With RPBE//rev-vdW-DF2, we obtain for the reaction SiH3N(CH3)2* → N(CH3)2* + SiH3* on Si-terminated C54-TiSi2(111) precovered with 8.8 Si per nm² (1.36 nm² cell) (remark: not checked against measurements) a ΔE of reaction with adsorbates at infinite separation of -0.51 eV.